Computed values

In2Na2S6Si (space group Cc), neutral sulfur interstitial (S_i), relative to the pure elements, supercell of 44 atoms / BEEF-vdW (remark: doubtful: it includes the strain energy of another functional's geometry) / defect formation enthalpy ΔHf 1.03 eV
PdTlY (space group P31m), neutral palladium monovacancy (V_Pd) (next to 3 Tl and 6 Y), relative to the pure elements, supercell of 27 atoms / TM (remark: doubtful: it includes the strain energy of another functional's geometry) / defect formation enthalpy ΔHf 1.89 eV
HfMoN3Zr (space group P6_3mc), neutral nitrogen monovacancy (V_N) (next to 3 Hf and 3 Zr), relative to the pure elements, supercell of 48 atoms / r²SCAN (remark: doubtful) / defect formation enthalpy ΔHf 3.85 eV
Ca4La (space group R-3m), neutral calcium monovacancy (V_Ca) (next to 9 Ca and 3 La), 35-atom supercell, Ca-rich conditions / PBEsol / defect formation enthalpy ΔHf 1.26 eV
CdO8Sn7 (space group Amm2), neutral tin monovacancy (V_Sn) (site 3 of 5), relative to the pure elements, supercell of 32 atoms / optB88-vdW (remark: doubtful: it includes the strain energy of another functional's geometry) / defect formation enthalpy ΔHf 2.52 eV
B2Co5Ti3 (space group P4/mbm), neutral titanium monovacancy (V_Ti) (8-fold site), relative to the pure elements, supercell of 40 atoms / r²SCAN (remark: doubtful) / defect formation enthalpy ΔHf 3.31 eV
RhSc3Zn8 (space group Cm), neutral scandium monovacancy (V_Sc) (next to 1 Rh, 3 Sc and 12 Zn), relative to the pure elements, supercell of 36 atoms / HSE06 (remark: doubtful: it includes the strain energy of another functional's geometry) / defect formation enthalpy ΔHf 2.13 eV
Mg2Ir5B2As (space group P4/mbm), neutral Mg-on-Ir antisite (14-fold site), 40-atom cell, from the pure elements / OFR2 (remark: doubtful: it includes the strain energy of another functional's geometry) / defect formation enthalpy ΔHf 0.74 eV
MoRh7 (space group Fm-3m), neutral rhodium antisite on the molybdenum site (Rh_Mo), 32-atom supercell, Mo-rich conditions / MACE-MPA-0 (machine-learned potential) / defect formation enthalpy ΔHf 0.62 eV
NiY2Zn7 (space group P-4m2), neutral nickel antisite on the zinc site (Ni_Zn) (site 5 of 5), relative to the pure elements, supercell of 30 atoms / PBEsol / defect formation enthalpy ΔHf -0.03 eV
InAlO3 (space group R3), neutral H interstitial, 40-atom cell, from the pure elements / r²SCAN / defect formation enthalpy ΔHf 1.53 eV
bandylite (BClCuH4O4), neutral copper monovacancy (V_Cu), relative to the pure elements, supercell of 44 atoms / PBEsol (remark: doubtful: the cell isn't fully relaxed) / defect formation enthalpy ΔHf 2.91 eV
Hg3MgSe2Te2 (space group Pmm2), neutral tellurium antisite on the mercury site (Te_Hg) (next to 4 Se), relative to the pure elements, supercell of 32 atoms / r²SCAN / defect formation enthalpy ΔHf 1.49 eV
BaSiSnSrZn2 (space group P3m1), neutral zinc antisite on the tin site (Zn_Sn), relative to the pure elements, supercell of 24 atoms / PET-OMAD-S (machine-learned potential) / defect formation enthalpy ΔHf 1.21 eV
Al2In4N3P3 (space group Cm), neutral nitrogen monovacancy (V_N) (2-fold site), relative to the pure elements, supercell of 36 atoms / PBEsol / defect formation enthalpy ΔHf 2.25 eV
Se10Sn2TaTi2 (space group P3m1), neutral tin monovacancy (V_Sn) (site 1 of 2), relative to the pure elements, supercell of 45 atoms / optB88-vdW (remark: doubtful: it includes the strain energy of another functional's geometry) / defect formation enthalpy ΔHf 2.83 eV